formula; system; theory; remark; result
gaseous GeFI3; name: fluorotriiodogermane; B2GP-PLYP-D3(BJ)//ωB97X-D3(BJ); -; VIE 9.73 eV
non-crystalline In–Ga–Zn oxide with [In]:[Ga]:[Zn] = 3:1:2; "O atom (bonded to 1 Ga and 3 Zn; 3.00 Å from the defect) at an O vacancy (charge +2; the missing O was bonded to 1 In, 1 Ga and 2 Zn; nearest metals Ga at 1.9 Å, In at 2.4 Å, Zn at 2.4 Å, Zn at 2.9 Å and Zn at 3.0 Å)"; r2SCAN; "not checked against measurements; a learned potential made the glass; includes a lasting rearrangement of the glass; without the cell's charged background, about 0.2 eV higher per unit of positive charge; with the core hole its sign may differ"; "ΔE_B(O 1s, initial state) with respect to the pristine-film O average 0.66 eV; initial-state oxygen 1s core-electron binding energy minus that of the same atom without the defect 0.27 eV"